Cu4In3AlSe8 (space group P1), hole carriers
functional: HSE06 with spin–orbit coupling
Seebeck coefficient at 900 K (doping 1e+18 per cm³): 664 μV/K
Seebeck coefficient at 900 K (doping 1e+19 per cm³): 492 μV/K
Seebeck coefficient at 900 K (doping 1e+20 per cm³): 299 μV/K
Seebeck coefficient at 900 K (doping 1e+21 per cm³): 133 μV/K

RbNbO3 (space group P-1), holes
functional: HSE06 with spin–orbit coupling
Seebeck coefficient at 900 K (doping 1e+18 per cm³): 774 μV/K
Seebeck coefficient at 900 K (doping 1e+19 per cm³): 575 μV/K
Seebeck coefficient at 900 K (doping 1e+20 per cm³): 377 μV/K
Seebeck coefficient at 900 K (doping 1e+21 per cm³): 181 μV/K

Sc2TiRh5B2 (space group P4/mbm), holes
functional: r2SCAN with spin–orbit coupling
remark: The undoped crystal's own electrons and holes change the coefficient by 10 μV/K or more up to 10²¹ per cm³ at 300 K, up to 10²¹ at 600 K and up to 10²¹ at 900 K, and the second set's often at heavier doping and lower temperature too. Those values, of which some even have their sign reversed, hang on the overlap, and on giving electrons and holes the same relaxation time. r2SCAN can close a real gap
Seebeck coefficient at 900 K (doping 1e+18 per cm³): -11 μV/K
Seebeck coefficient at 900 K (doping 1e+19 per cm³): -11 μV/K
Seebeck coefficient at 900 K (doping 1e+20 per cm³): -11 μV/K
Seebeck coefficient at 900 K (doping 1e+21 per cm³): -10 μV/K

6H-ZnSe (space group P63mc), holes
functional: r2SCAN with spin–orbit coupling
Seebeck coefficient at 900 K (doping 1e+18 per cm³): 649 μV/K
Seebeck coefficient at 900 K (doping 1e+19 per cm³): 452 μV/K
Seebeck coefficient at 900 K (doping 1e+20 per cm³): 260 μV/K
Seebeck coefficient at 900 K (doping 1e+21 per cm³): 114 μV/K

Ba2ZnF6 (space group Cmce), negative charge carriers (e⁻)
functional: HSE06 with spin–orbit coupling
Seebeck coefficient at 900 K (doping 1e+18 per cm³): -569 μV/K
Seebeck coefficient at 900 K (doping 1e+19 per cm³): -372 μV/K
Seebeck coefficient at 900 K (doping 1e+20 per cm³): -185 μV/K
Seebeck coefficient at 900 K (doping 1e+21 per cm³): -54 μV/K

PbB2O3F2 (space group P31m), electrons
functional: HSE06 with spin–orbit coupling
Seebeck coefficient at 900 K (doping 1e+18 per cm³): -807 μV/K
Seebeck coefficient at 900 K (doping 1e+19 per cm³): -608 μV/K
Seebeck coefficient at 900 K (doping 1e+20 per cm³): -410 μV/K
Seebeck coefficient at 900 K (doping 1e+21 per cm³): -215 μV/K

CuPtAsS2 (space group Cmc2_1), hole carriers
functional: HSE06 with spin–orbit coupling
Seebeck coefficient at 900 K (doping 1e+18 per cm³): -1 μV/K
Seebeck coefficient at 900 K (doping 1e+19 per cm³): 200 μV/K
Seebeck coefficient at 900 K (doping 1e+20 per cm³): 187 μV/K
Seebeck coefficient at 900 K (doping 1e+21 per cm³): 105 μV/K

Li2MgBr4 (space group Cmmm), negative charge carriers (e⁻)
functional: HSE06 with spin–orbit coupling
Seebeck coefficient at 900 K (doping 1e+18 per cm³): -490 μV/K
Seebeck coefficient at 900 K (doping 1e+19 per cm³): -295 μV/K
Seebeck coefficient at 900 K (doping 1e+20 per cm³): -123 μV/K

half-Heusler MgCuBi (space group F-43m), electrons
functional: r2SCAN with spin–orbit coupling
remark: The undoped crystal's own electrons and holes change the coefficient by 10 μV/K or more up to 10²¹ per cm³ at 300 K, up to 10²¹ at 600 K and up to 10²¹ at 900 K, and the second set's often at heavier doping and lower temperature too. Those values hang on the overlap, and on giving electrons and holes the same relaxation time. r2SCAN can close a real gap. HSE06 gives these bands no gap
Seebeck coefficient at 900 K (doping 1e+18 per cm³): -10 μV/K
Seebeck coefficient at 900 K (doping 1e+19 per cm³): -10 μV/K
Seebeck coefficient at 900 K (doping 1e+20 per cm³): -11 μV/K
Seebeck coefficient at 900 K (doping 1e+21 per cm³): -18 μV/K

Ruddlesden–Popper Li2La2Ti3O10, negative charge carriers (e⁻)
functional: HSE06 with spin–orbit coupling
Seebeck coefficient at 900 K (doping 1e+18 per cm³): -572 μV/K
Seebeck coefficient at 900 K (doping 1e+19 per cm³): -374 μV/K
Seebeck coefficient at 900 K (doping 1e+20 per cm³): -180 μV/K
Seebeck coefficient at 900 K (doping 1e+21 per cm³): -73 μV/K

K2ZnGe2O6 (space group C222_1), negative charge carriers (e⁻)
functional: r2SCAN with spin–orbit coupling
Seebeck coefficient at 900 K (doping 1e+18 per cm³): -527 μV/K
Seebeck coefficient at 900 K (doping 1e+19 per cm³): -331 μV/K
Seebeck coefficient at 900 K (doping 1e+20 per cm³): -152 μV/K

Sr3WN4 (space group Pmn2_1), negative charge carriers (e⁻)
functional: r2SCAN with spin–orbit coupling
Seebeck coefficient at 900 K (doping 1e+18 per cm³): -658 μV/K
Seebeck coefficient at 900 K (doping 1e+19 per cm³): -461 μV/K
Seebeck coefficient at 900 K (doping 1e+20 per cm³): -266 μV/K
Seebeck coefficient at 900 K (doping 1e+21 per cm³): -108 μV/K

Na3PaF8 (space group I4/mmm), electrons
functional: r2SCAN with spin–orbit coupling
remark: The electrons are so heavy that they may hop rather than move in bands, which the calculation assumes
Seebeck coefficient at 900 K (doping 1e+18 per cm³): -870 μV/K
Seebeck coefficient at 900 K (doping 1e+19 per cm³): -672 μV/K
Seebeck coefficient at 900 K (doping 1e+20 per cm³): -473 μV/K
Seebeck coefficient at 900 K (doping 1e+21 per cm³): -272 μV/K

Li2CeN2 (space group P-3m1), hole carriers
functional: r2SCAN with spin–orbit coupling
remark: The undoped crystal's own electrons and holes change the coefficient by 10 μV/K or more up to 10¹⁸ per cm³ at 900 K, and the second set's often at heavier doping and lower temperature too. Those values hang on the gap, and on giving electrons and holes the same relaxation time. r2SCAN usually makes a gap too narrow. HSE06 gives these bands a gap of 2.68 eV
Seebeck coefficient at 900 K (doping 1e+18 per cm³): 771 μV/K
Seebeck coefficient at 900 K (doping 1e+19 per cm³): 584 μV/K
Seebeck coefficient at 900 K (doping 1e+20 per cm³): 390 μV/K
Seebeck coefficient at 900 K (doping 1e+21 per cm³): 217 μV/K

elpasolite Rb2NaBiF6, negative charge carriers (e⁻)
functional: r2SCAN with spin–orbit coupling
Seebeck coefficient at 900 K (doping 1e+18 per cm³): -778 μV/K
Seebeck coefficient at 900 K (doping 1e+19 per cm³): -580 μV/K
Seebeck coefficient at 900 K (doping 1e+20 per cm³): -381 μV/K
Seebeck coefficient at 900 K (doping 1e+21 per cm³): -180 μV/K

Cs3IO5 (space group Cmcm), hole carriers
functional: HSE06 with spin–orbit coupling
remark: The holes are so heavy that they may hop rather than move in bands, which the calculation assumes
Seebeck coefficient at 900 K (doping 1e+18 per cm³): 829 μV/K
Seebeck coefficient at 900 K (doping 1e+19 per cm³): 631 μV/K
Seebeck coefficient at 900 K (doping 1e+20 per cm³): 432 μV/K
Seebeck coefficient at 900 K (doping 1e+21 per cm³): 229 μV/K

NH4NaPO3F·H2O (space group Pc), negative charge carriers (e⁻)
functional: HSE06 with spin–orbit coupling
Seebeck coefficient at 900 K (doping 1e+18 per cm³): -553 μV/K
Seebeck coefficient at 900 K (doping 1e+19 per cm³): -356 μV/K
Seebeck coefficient at 900 K (doping 1e+20 per cm³): -171 μV/K

Na3CaMg3AlF14 (space group R-3m), holes
functional: HSE06 with spin–orbit coupling
remark: The holes are so heavy that they may hop rather than move in bands, which the calculation assumes
Seebeck coefficient at 900 K (doping 1e+18 per cm³): 925 μV/K
Seebeck coefficient at 900 K (doping 1e+19 per cm³): 727 μV/K
Seebeck coefficient at 900 K (doping 1e+20 per cm³): 528 μV/K
Seebeck coefficient at 900 K (doping 1e+21 per cm³): 332 μV/K

C20H12FeN8Pd (space group P-1), electrons
functional: r2SCAN with spin–orbit coupling
remark: The undoped crystal's own electrons and holes change the coefficient by 10 μV/K or more up to 10¹⁸ per cm³ at 900 K, and the second set's often at heavier doping and lower temperature too. Those values hang on the gap, and on giving electrons and holes the same relaxation time. r2SCAN usually makes a gap too narrow. HSE06 gives these bands a gap of 2.87 eV; The electrons are so heavy that they may hop rather than move in bands, which the calculation assumes
Seebeck coefficient at 900 K (doping 1e+18 per cm³): -715 μV/K
Seebeck coefficient at 900 K (doping 1e+19 per cm³): -551 μV/K
Seebeck coefficient at 900 K (doping 1e+20 per cm³): -351 μV/K
Seebeck coefficient at 900 K (doping 1e+21 per cm³): -142 μV/K

ZrSn2Se4 (space group Pbam), electrons
functional: r2SCAN with spin–orbit coupling
remark: The undoped crystal's own electrons and holes change the coefficient by 10 μV/K or more up to 10¹⁸ per cm³ at 600 K and up to 10¹⁹ at 900 K, and the second set's often at heavier doping and lower temperature too. Those values hang on the gap, and on giving electrons and holes the same relaxation time. r2SCAN usually makes a gap too narrow. HSE06 gives these bands a gap of 0.99 eV
Seebeck coefficient at 900 K (doping 1e+18 per cm³): -111 μV/K
Seebeck coefficient at 900 K (doping 1e+19 per cm³): -411 μV/K
Seebeck coefficient at 900 K (doping 1e+20 per cm³): -304 μV/K
Seebeck coefficient at 900 K (doping 1e+21 per cm³): -110 μV/K

Ba2PO3N (space group Pnma), hole carriers
functional: HSE06 with spin–orbit coupling
Seebeck coefficient at 900 K (doping 1e+18 per cm³): 766 μV/K
Seebeck coefficient at 900 K (doping 1e+19 per cm³): 568 μV/K
Seebeck coefficient at 900 K (doping 1e+20 per cm³): 370 μV/K
Seebeck coefficient at 900 K (doping 1e+21 per cm³): 179 μV/K

cubic perovskite CsCdF3 (space group Pm-3m), holes
functional: HSE06 with spin–orbit coupling
Seebeck coefficient at 900 K (doping 1e+18 per cm³): 784 μV/K
Seebeck coefficient at 900 K (doping 1e+19 per cm³): 586 μV/K
Seebeck coefficient at 900 K (doping 1e+20 per cm³): 387 μV/K
Seebeck coefficient at 900 K (doping 1e+21 per cm³): 188 μV/K

BaAuGa (space group P213), electrons
functional: HSE06 with spin–orbit coupling
Seebeck coefficient at 900 K (doping 1e+18 per cm³): 28 μV/K
Seebeck coefficient at 900 K (doping 1e+19 per cm³): 28 μV/K
Seebeck coefficient at 900 K (doping 1e+20 per cm³): 27 μV/K
Seebeck coefficient at 900 K (doping 1e+21 per cm³): 7 μV/K

Na3As (space group P63/mmc), holes
functional: HSE06 with spin–orbit coupling
Seebeck coefficient at 900 K (doping 1e+18 per cm³): -180 μV/K
Seebeck coefficient at 900 K (doping 1e+19 per cm³): 505 μV/K
Seebeck coefficient at 900 K (doping 1e+20 per cm³): 374 μV/K
Seebeck coefficient at 900 K (doping 1e+21 per cm³): 194 μV/K

Cu3Mg2SbO6 (space group R-3c), hole carriers
functional: HSE06 with spin–orbit coupling
Seebeck coefficient at 900 K (doping 1e+18 per cm³): 870 μV/K
Seebeck coefficient at 900 K (doping 1e+19 per cm³): 672 μV/K
Seebeck coefficient at 900 K (doping 1e+20 per cm³): 473 μV/K
Seebeck coefficient at 900 K (doping 1e+21 per cm³): 276 μV/K

Bi2S3 (space group R-3c), holes
functional: r2SCAN with spin–orbit coupling
remark: The undoped crystal's own electrons and holes change the coefficient by 10 μV/K or more up to 10¹⁸ per cm³ at 600 K and up to 10¹⁹ at 900 K, and the second set's often at heavier doping and lower temperature too. Those values hang on the gap, and on giving electrons and holes the same relaxation time. r2SCAN usually makes a gap too narrow. HSE06 gives these bands a gap of 0.86 eV
Seebeck coefficient at 900 K (doping 1e+18 per cm³): 236 μV/K
Seebeck coefficient at 900 K (doping 1e+19 per cm³): 328 μV/K
Seebeck coefficient at 900 K (doping 1e+20 per cm³): 169 μV/K
Seebeck coefficient at 900 K (doping 1e+21 per cm³): 69 μV/K

BaMg2FeH8 (space group P-3m1), holes
functional: HSE06 with spin–orbit coupling
remark: The holes are so heavy that they may hop rather than move in bands, which the calculation assumes
Seebeck coefficient at 900 K (doping 1e+18 per cm³): 899 μV/K
Seebeck coefficient at 900 K (doping 1e+19 per cm³): 700 μV/K
Seebeck coefficient at 900 K (doping 1e+20 per cm³): 502 μV/K
Seebeck coefficient at 900 K (doping 1e+21 per cm³): 304 μV/K

ZrP2Se6 (space group R3), hole carriers
functional: HSE06 with spin–orbit coupling
Seebeck coefficient at 900 K (doping 1e+18 per cm³): 756 μV/K
Seebeck coefficient at 900 K (doping 1e+19 per cm³): 558 μV/K
Seebeck coefficient at 900 K (doping 1e+20 per cm³): 360 μV/K
Seebeck coefficient at 900 K (doping 1e+21 per cm³): 162 μV/K

Sr5Ga6O14 (space group P2_1/c), hole carriers
functional: r2SCAN with spin–orbit coupling
remark: The holes are so heavy that they may hop rather than move in bands, which the calculation assumes
Seebeck coefficient at 900 K (doping 1e+18 per cm³): 811 μV/K
Seebeck coefficient at 900 K (doping 1e+19 per cm³): 613 μV/K
Seebeck coefficient at 900 K (doping 1e+20 per cm³): 414 μV/K
Seebeck coefficient at 900 K (doping 1e+21 per cm³): 216 μV/K

dysprosium oxysulfide (Dy2O2S) (space group P-3m1), hole carriers
functional: HSE06
Seebeck coefficient at 900 K (doping 1e+18 per cm³): 727 μV/K
Seebeck coefficient at 900 K (doping 1e+19 per cm³): 529 μV/K
Seebeck coefficient at 900 K (doping 1e+20 per cm³): 331 μV/K
Seebeck coefficient at 900 K (doping 1e+21 per cm³): 139 μV/K

cesium magnesium hexacyanoferrate(II) (Cs2MgFe(CN)6) (space group Fm-3m), hole carriers
functional: r2SCAN with spin–orbit coupling
Seebeck coefficient at 900 K (doping 1e+18 per cm³): 838 μV/K
Seebeck coefficient at 900 K (doping 1e+19 per cm³): 640 μV/K
Seebeck coefficient at 900 K (doping 1e+20 per cm³): 441 μV/K
Seebeck coefficient at 900 K (doping 1e+21 per cm³): 242 μV/K

In6TeO12 (space group R-3), negative charge carriers (e⁻)
functional: r2SCAN with spin–orbit coupling
Seebeck coefficient at 900 K (doping 1e+18 per cm³): -440 μV/K
Seebeck coefficient at 900 K (doping 1e+19 per cm³): -247 μV/K
Seebeck coefficient at 900 K (doping 1e+20 per cm³): -92 μV/K